Crystal	Case	Functional	Remark	DFT reaction energy of passivation against N2 molecules, EF at mid-gap in amorphous InGa3Zn2O8 (negative values exothermic) [eV]	E_reaction (passivation by NH3, −3/2 H2) at EF = E_midgap of a-InGa3Zn2O8, negative for exothermic [eV]
oxygen vacancy with incorporated nitrogen near the interface between amorphous HfO2 and the amorphous InGa3Zn2O8 beneath it	1.4 angstroms inside the InGa3Zn2O8 (amorphous) from interface 1	r²SCAN	one site in one model; includes a wider rearrangement of the stack; a lower state of another sort isn't counted; a lower structure may be missing; the passivant doesn't stay bonded at the defect; its depth differs with its charge; not checked against measurements	0.32	1.31